DFT results

formula  case  theory  remark  result
isolated O⁰–V⁰ atom pair  lowest-lying state found, classical elastic scattering, repulsive part of the interaction, vs. relative kinetic energy  scalar-relativistic PBE0  not checked against measurements  elastic momentum-transfer cross section Q_m at 100 eV 1.95 Å²; elastic momentum-transfer cross section Q_m at 300 eV 1.18 Å²; elastic momentum-transfer cross section Q_m at 1000 eV 0.576 Å²; elastic momentum-transfer cross section Q_m at 3000 eV 0.237 Å²
an isolated pair of neutral Ti and Mn atoms  lowest electronic state found, classical scattering by the repulsive part of the potential, by centre-of-mass energy  scalar-relativistic PBE0  not checked against measurements  elastic momentum-transfer cross section Q_m at 100 eV 2.78 Å²; elastic momentum-transfer cross section Q_m at 300 eV 1.76 Å²; elastic momentum-transfer cross section Q_m at 1000 eV 0.983 Å²; elastic momentum-transfer cross section Q_m at 3000 eV 0.487 Å²
isolated S⁰–Te⁰ atom pair  lowest-lying state found, classical elastic scattering, repulsive part of the interaction, vs. relative kinetic energy  scalar-relativistic r²SCAN  not checked against measurements  elastic momentum-transfer cross section Q_m at 100 eV 4.45 Å²; elastic momentum-transfer cross section Q_m at 300 eV 2.63 Å²; elastic momentum-transfer cross section Q_m at 1000 eV 1.35 Å²
isolated H⁰–Re⁰ atom pair  lowest-lying state found, classical elastic scattering, repulsive part of the interaction, vs. relative kinetic energy  scalar-relativistic ωB97M-V  not checked against measurements  elastic momentum-transfer cross section Q_m at 100 eV 1.19 Å²; elastic momentum-transfer cross section Q_m at 300 eV 0.587 Å²; elastic momentum-transfer cross section Q_m at 1000 eV 0.227 Å²; elastic momentum-transfer cross section Q_m at 3000 eV 0.0841 Å²
an isolated pair of neutral Al and Ta atoms  lowest electronic state found, classical scattering by the repulsive part of the potential, by centre-of-mass energy  scalar-relativistic ωB97M-V  not checked against measurements  elastic momentum-transfer cross section Q_m at 100 eV 3.91 Å²; elastic momentum-transfer cross section Q_m at 300 eV 2.34 Å²; elastic momentum-transfer cross section Q_m at 1000 eV 1.19 Å²; elastic momentum-transfer cross section Q_m at 3000 eV 0.603 Å²
isolated Rh⁰–Tl⁰ atom pair  lowest-lying state found, classical elastic scattering, repulsive part of the interaction, vs. relative kinetic energy  scalar-relativistic Hartree-Fock  not checked against measurements  elastic momentum-transfer cross section Q_m at 100 eV 5.76 Å²; elastic momentum-transfer cross section Q_m at 300 eV 3.70 Å²; elastic momentum-transfer cross section Q_m at 1000 eV 2.12 Å²; elastic momentum-transfer cross section Q_m at 3000 eV 1.20 Å²
isolated Na⁰–Cd⁰ atom pair  lowest-lying state found, classical elastic scattering, repulsive part of the interaction, vs. relative kinetic energy  scalar-relativistic LDA  not checked against measurements  elastic momentum-transfer cross section Q_m at 100 eV 3.55 Å²; elastic momentum-transfer cross section Q_m at 300 eV 2.10 Å²; elastic momentum-transfer cross section Q_m at 1000 eV 1.03 Å²; elastic momentum-transfer cross section Q_m at 3000 eV 0.488 Å²
isolated Os⁰–Bi⁰ atom pair  lowest-lying state found, classical elastic scattering, repulsive part of the interaction, vs. relative kinetic energy  scalar-relativistic r²SCAN  not checked against measurements  elastic momentum-transfer cross section Q_m at 100 eV 6.10 Å²; elastic momentum-transfer cross section Q_m at 300 eV 4.05 Å²; elastic momentum-transfer cross section Q_m at 1000 eV 2.38 Å²; elastic momentum-transfer cross section Q_m at 3000 eV 1.38 Å²
isolated P⁰–Bi⁰ atom pair  lowest-lying state found, classical elastic scattering, repulsive part of the interaction, vs. relative kinetic energy  scalar-relativistic MP2  not checked against measurements  elastic momentum-transfer cross section Q_m at 100 eV 4.52 Å²; elastic momentum-transfer cross section Q_m at 300 eV 2.75 Å²; elastic momentum-transfer cross section Q_m at 1000 eV 1.47 Å²
pair of neutral La atoms in vacuum  lowest-lying state found, classical elastic scattering, repulsive part of the interaction, vs. relative kinetic energy  scalar-relativistic ωB97M-V  not checked against measurements  elastic momentum-transfer cross section Q_m at 100 eV 6.46 Å²; elastic momentum-transfer cross section Q_m at 300 eV 4.00 Å²; elastic momentum-transfer cross section Q_m at 1000 eV 2.15 Å²; elastic momentum-transfer cross section Q_m at 3000 eV 1.15 Å²
an isolated pair of neutral B and Os atoms  lowest electronic state found, classical scattering by the repulsive part of the potential, by centre-of-mass energy  scalar-relativistic ωB97M-V  not checked against measurements  elastic momentum-transfer cross section Q_m at 100 eV 2.50 Å²; elastic momentum-transfer cross section Q_m at 300 eV 1.48 Å²; elastic momentum-transfer cross section Q_m at 1000 eV 0.721 Å²; elastic momentum-transfer cross section Q_m at 3000 eV 0.330 Å²
isolated Mn⁰–Ir⁰ atom pair  lowest-lying state found, classical elastic scattering, repulsive part of the interaction, vs. relative kinetic energy  scalar-relativistic MP2  not checked against measurements; less sure, as one determinant describes the pair poorly; far from CCSD(T), as second order isn't enough  elastic momentum-transfer cross section Q_m at 100 eV 3.99 Å²
isolated B⁰–Cr⁰ atom pair  lowest-lying state found, classical elastic scattering, repulsive part of the interaction, vs. relative kinetic energy  scalar-relativistic r²SCAN  not checked against measurements  elastic momentum-transfer cross section Q_m at 100 eV 1.78 Å²; elastic momentum-transfer cross section Q_m at 300 eV 1.00 Å²; elastic momentum-transfer cross section Q_m at 1000 eV 0.426 Å²; elastic momentum-transfer cross section Q_m at 3000 eV 0.169 Å²
isolated Te⁰–Ir⁰ atom pair  lowest-lying state found, classical elastic scattering, repulsive part of the interaction, vs. relative kinetic energy  scalar-relativistic r²SCAN  not checked against measurements  elastic momentum-transfer cross section Q_m at 100 eV 5.67 Å²; elastic momentum-transfer cross section Q_m at 300 eV 3.78 Å²; elastic momentum-transfer cross section Q_m at 1000 eV 2.19 Å²; elastic momentum-transfer cross section Q_m at 3000 eV 1.23 Å²
isolated La⁰–Hg⁰ atom pair  lowest-lying state found, classical elastic scattering, repulsive part of the interaction, vs. relative kinetic energy  scalar-relativistic ωB97M-V  not checked against measurements  elastic momentum-transfer cross section Q_m at 100 eV 5.99 Å²; elastic momentum-transfer cross section Q_m at 300 eV 3.92 Å²; elastic momentum-transfer cross section Q_m at 1000 eV 2.31 Å²; elastic momentum-transfer cross section Q_m at 3000 eV 1.30 Å²
isolated Kr⁰–W⁰ atom pair  lowest-lying state found, classical elastic scattering, repulsive part of the interaction, vs. relative kinetic energy  scalar-relativistic r²SCAN  not checked against measurements  elastic momentum-transfer cross section Q_m at 100 eV 5.10 Å²; elastic momentum-transfer cross section Q_m at 300 eV 3.22 Å²; elastic momentum-transfer cross section Q_m at 1000 eV 1.80 Å²; elastic momentum-transfer cross section Q_m at 3000 eV 0.997 Å²
isolated Al⁰–Bi⁰ atom pair  lowest-lying state found, classical elastic scattering, repulsive part of the interaction, vs. relative kinetic energy  scalar-relativistic CCSD(T)  not checked against measurements  elastic momentum-transfer cross section Q_m at 100 eV 4.25 Å²; elastic momentum-transfer cross section Q_m at 300 eV 2.60 Å²; elastic momentum-transfer cross section Q_m at 1000 eV 1.37 Å²
isolated Mg⁰–Ba⁰ atom pair  lowest-lying state found, classical elastic scattering, repulsive part of the interaction, vs. relative kinetic energy  scalar-relativistic ωB97M-V  not checked against measurements  elastic momentum-transfer cross section Q_m at 100 eV 4.41 Å²; elastic momentum-transfer cross section Q_m at 300 eV 2.40 Å²; elastic momentum-transfer cross section Q_m at 1000 eV 1.19 Å²; elastic momentum-transfer cross section Q_m at 3000 eV 0.558 Å²
isolated Cl⁰–La⁰ atom pair  lowest-lying state found, classical elastic scattering, repulsive part of the interaction, vs. relative kinetic energy  scalar-relativistic LDA  not checked against measurements  elastic momentum-transfer cross section Q_m at 100 eV 4.65 Å²; elastic momentum-transfer cross section Q_m at 300 eV 2.80 Å²; elastic momentum-transfer cross section Q_m at 1000 eV 1.38 Å²; elastic momentum-transfer cross section Q_m at 3000 eV 0.676 Å²
isolated In⁰–Pt⁰ atom pair  lowest-lying state found, classical elastic scattering, repulsive part of the interaction, vs. relative kinetic energy  scalar-relativistic Hartree-Fock  not checked against measurements  elastic momentum-transfer cross section Q_m at 100 eV 5.73 Å²; elastic momentum-transfer cross section Q_m at 300 eV 3.74 Å²; elastic momentum-transfer cross section Q_m at 1000 eV 2.14 Å²; elastic momentum-transfer cross section Q_m at 3000 eV 1.21 Å²
isolated Li⁰–W⁰ atom pair  lowest-lying state found, classical elastic scattering, repulsive part of the interaction, vs. relative kinetic energy  scalar-relativistic ωB97M-V  not checked against measurements  elastic momentum-transfer cross section Q_m at 100 eV 2.10 Å²; elastic momentum-transfer cross section Q_m at 300 eV 1.14 Å²; elastic momentum-transfer cross section Q_m at 1000 eV 0.516 Å²; elastic momentum-transfer cross section Q_m at 3000 eV 0.218 Å²
isolated He⁰–Pd⁰ atom pair  lowest-lying state found, classical elastic scattering, repulsive part of the interaction, vs. relative kinetic energy  scalar-relativistic ωB97M-V  not checked against measurements  elastic momentum-transfer cross section Q_m at 100 eV 1.51 Å²; elastic momentum-transfer cross section Q_m at 300 eV 0.789 Å²; elastic momentum-transfer cross section Q_m at 1000 eV 0.336 Å²; elastic momentum-transfer cross section Q_m at 3000 eV 0.121 Å²
isolated Ag⁰–Re⁰ atom pair  lowest-lying state found, classical elastic scattering, repulsive part of the interaction, vs. relative kinetic energy  scalar-relativistic CCSD(T)  not checked against measurements  elastic momentum-transfer cross section Q_m at 100 eV 5.22 Å²
isolated P⁰–Hf⁰ atom pair  lowest-lying state found, classical elastic scattering, repulsive part of the interaction, vs. relative kinetic energy  scalar-relativistic Hartree-Fock  not checked against measurements  elastic momentum-transfer cross section Q_m at 100 eV 4.06 Å²; elastic momentum-transfer cross section Q_m at 300 eV 2.47 Å²; elastic momentum-transfer cross section Q_m at 1000 eV 1.27 Å²; elastic momentum-transfer cross section Q_m at 3000 eV 0.651 Å²